Computed values

As measured, HfO2 (phase not stated) has a smallest direct gap of 5.9 eV. Calculations on cotunnite HfO2 in Pnma with DFT-HSE06 yield a calculated min. direct gap of 4.967 eV.